Simulation summary

Crystal, Case, Functional, Remark, Defect-induced initial-state C 1s binding-energy shift for one atom 1.5 Å from the defect center (lower-valued of 2 site types at that distance) [eV], "Change in C 1s binding energy on introducing the defect (initial-state model, single atom, higher in value of 2 kinds of site 1.5 Å from the defect centre) [eV]", "C 1s ΔBE due to the defect (initial state, single atom, r = 1.6 Å from the defect centre) [eV]", "Si 2p ΔBE due to the defect (initial state, single atom, r = 2.7 Å from the defect centre) [eV]", Initial-state Si 2p BE shift due to the defect for the atom with the 3rd highest of 3 distinct values 2.8 Å from its center [eV], "Defect-induced Si 2p core-level binding energy shift (initial-state approximation, single atom at 2.8 Å from the defect centre, 2nd highest in value of 3 groups there) [eV]"
SiO2 film on (1-100)-oriented 4H-SiC, "C on Si's site (charge +1; spin moment 1 μB; 2.3 Å into the 4H-SiC from the interface; nearest its centre are C at 0.0 Å, C at 1.5 Å and C at 1.5 Å) in a stack", PBEsol on HSE06 geometries, atoms' shifts narrowly missed their lab check; one small model of the interface, 1.47, 1.53, 1.45, 0.64, 0.41, 0.52